Simulation summary

[r²SCAN] La2YRh4Ge3 (space group P-4m2): reflectance dip wavelength = 720 nm, reflectivity at the dip = 42 %
[r²SCAN] tetragonal SnTiAs (space group P4/nmm): reflectance dip wavelength = 570 nm, reflectivity at the dip = 49 %
[r2SCAN+rVV10] rhombohedral Ir2Ac4Se (space group R-3m): reflectance dip wavelength = 540 nm, reflectivity at the dip = 29 %
[r²SCAN] tetragonal GaIn2Au4Sr2 (space group I4/mmm): reflectance dip wavelength = 440 nm, reflectivity at the dip = 57 %
[r²SCAN] rhombohedral Al2MgCa4 (space group R-3m): reflectance dip wavelength = 630 nm, reflectivity at the dip = 42 %
[r2SCAN+rVV10] tetragonal BiZnBaF (space group P4/nmm): reflectance dip wavelength = 420 nm, reflectivity at the dip = 41 %
[r²SCAN] tetragonal PdRh6Ru (space group P4/mmm): reflectance dip wavelength = 410 nm, reflectivity at the dip = 75 %
[r²SCAN] orthorhombic AuAgCaBa (space group Amm2): reflectance dip wavelength = 520 nm, reflectivity at the dip = 47 %
[r²SCAN] Zr4Ru5Sn (space group P4/mmm): reflectance dip wavelength = 570 nm, reflectivity at the dip = 48 %
[r²SCAN] tetragonal Al2Ru3Hf (space group P4/mmm): reflectance dip wavelength = 690 nm, reflectivity at the dip = 35 %
[r²SCAN] YPt4In4 (space group P63/mmc): reflectance dip wavelength = 400 nm, reflectivity at the dip = 40 %
[r²SCAN] rhombohedral Cu2MgBa (space group R-3m): reflectance dip wavelength = 390 nm, reflectivity at the dip = 39 %